Calculated properties

| formula | symmetry | case | theory | remark | result |
|---|---|---|---|---|---|
| Sb4Te3 | R-3m | (10-11) surface, ending in Te over Sb | r²SCAN+rVV10 | - | work function φ 4.66 eV |
| Ca3InP3 | Pnma | In on P's site, site 4c at 0.05 0.25 0.37 | DD-RSH-CAM | further charges may be stable | E(0/-1) - E_VBM 0.76 eV; E_CBM - E(0/-1) 1.06 eV; E(-1/-2) - E_VBM 1.55 eV; E_CBM - E(-1/-2) 0.27 eV |
| palmierite-type strontium orthovanadate | - | (01-15) face, top layer O, then 2 O | r²SCAN | - | surface energy γ 0.67 J/m² |
| lanthanum aluminate | Imma | (110) face, top layer a half layer of LaO3, then Al, from the bulk band edges | HSE06 | - | valence band maximum below the vacuum level 6.87 eV |
| Ba3Sc(CO3)F7 | Cmcm | F vacancy, site 16h at 0.12 0.24 0.5 | r²SCAN with HSE06 band edges | - | emission FWHM at room temperature for hole capture in charge state 0 0.74 eV |
| Dy2ZnS4 | Pnma | Li_Zn | DD-RSH-CAM | further charges may be stable; 4f levels left out | E(+1/-1) - E_VBM 0.56 eV; E_CBM - E(+1/-1) 3.29 eV |
| SrNiSi3 | I4mm | (101) face, top layer Sr, then Si and Si | r²SCAN | - | work function φ 1.97 eV |
| Zn2GaPN4 | I-4 | Si_Ga | DD-RSH-CAM | - | E(+1/0) - E_VBM 4.42 eV; E_CBM - E(+1/0) 0.04 eV |
| ordered Ga0.5Al0.5P | R3m | P_Al | r²SCAN with HSE06 band edges | - | zero-phonon transition energy for hole capture by the q = +1 defect 1.17 eV; reorganization energy for hole capture by the q = +1 defect 0.31 eV; ⟨ħω⟩ (h⁺ capture, initial q = +1) 37 meV; lower limit of the Huang-Rhys parameter for hole capture at q = +1 8.4; classical activation barrier to radiationless hole capture at a centre of charge +1 0.61 eV; vertical emission energy for radiative hole capture by the +1 state 0.87 eV |
| Ca6SnO8 | Fm-3m | Tb on Ca's site, in the growth that favours it most | r²SCAN with HSE06 band edges | further charges may be stable | defect formation energy at the valence band maximum (q = +1) -2.80 eV |
| Ca2Zr3O8 | C2/m | (31-1) face, top layer O, then O and ZrO | r²SCAN | - | occupied surface-state energy relative to the VBM 0.38 eV; isotropic surface stress f (tensile positive) 0.9 N/m |
| magnesium imide | P6/m | Mg_i | r²SCAN with HSE06 band edges | - | E(+2/+1) - E_VBM 2.03 eV; E_CBM - E(+2/+1) 1.48 eV; E(+1/0) - E_VBM 2.44 eV; E_CBM - E(+1/0) 1.07 eV |
| monoclinic hafnium oxide | - | (Ta_Hf–Y_Hf) defect complex | PBE0 | - | association energy for Ta_Hf^+1 + Y_Hf^0 ⇌ (Ta_Hf-Y_Hf)^+1 (positive if bound) 0.13 eV; association energy for Ta_Hf^+1 + Y_Hf^-1 ⇌ (Ta_Hf-Y_Hf)^0 (positive if bound) 0.31 eV; association energy for Ta_Hf^0 + Y_Hf^-1 ⇌ (Ta_Hf-Y_Hf)^-1 (positive if bound) 0.08 eV; association energy for Ta_Hf^-1 + Y_Hf^-1 ⇌ (Ta_Hf-Y_Hf)^-2 (positive if bound) -0.13 eV |
| Ag6W3O8(TeO3)4 | C2/c | N_O, site 8f at 0.23 0.41 0.45 | r²SCAN with HSE06 band edges | - | number of unpaired electrons in the +1 charge state 0.00; number of unpaired electrons in the 0 charge state 1; number of unpaired electrons in the -1 charge state 0.00 |
| Sr2CuGaO3S | P4/nmm | hole self-trapping | r²SCAN | no self-trapped carrier was found | EST 0.00 eV |
| zircon-type hafnium silicate | - | (La_Hf–Si_Hf) defect complex | HSE06 | the host may rearrange around Si_Hf(+2) | association energy for La_Hf^0 + Si_Hf^+2 ⇌ (La_Hf-Si_Hf)^+2 (positive if bound) 0.79 eV |
| SrFeP2O7 | P2_1/c | (100) face, top layer SrO, then PO, from the bulk band edges | r²SCAN+U | - | electron affinity χ 0.67 eV |
| RuAsTe | P2_1/c | Br_Te, in the growth that favours it most | r²SCAN with HSE06 band edges | further charges may be stable | defect formation energy at the valence band maximum (q = +1) 0.19 eV; defect formation energy at the valence band maximum (q = 0) 1.74 eV |
| SbO(AsO4) | P2_12_12_1 | As_i | DD-RSH-CAM | - | E(+3/+1) - E_VBM 3.63 eV; E_CBM - E(+3/+1) 2.67 eV |
| zirconium tin carbide MAX phase | P6_3/mmc | (10-11) face, top layer Zr, then C and, on the other side, top layer Sn, then Zr and C | r²SCAN | - | surface energy γ̄ (mean of top and bottom surfaces) 1.76 J/m²; average of the principal surface stresses (mean of both faces, tension positive) 2.1 N/m |
| C10H12MnN2O6 | C2/c | (110) surface, ending in H (out of NH2) over H (out of CH), H (out of OH), C (out of C2H), C, H, H, CH (out of C2H), O (out of OH), C (out of CH), NH (out of NH2) and CO, from the bulk band edges | r²SCAN+rVV10 | - | electron affinity χ 0.96 eV |
| Cu3Al | Pmmn | dilute Ti solute | r²SCAN | it replaces Al; with a chemical potential of -0.69 eV for the replaced atom | enthalpy of dissolution of the solute from its elemental form -0.06 eV |
| Ga0.75Sc0.25TaO4 | P2/c | configurationally random alloy | r²SCAN | - | E_form -2.88 eV per atom |
| SrMn2Sb2 | P-3m1 | (20-21) face, top layer a half layer of Sr, then Mn | r²SCAN+rVV10 | - | on-site magnetic moment μ of the outermost Mn atoms 4.18 Bohr magnetons |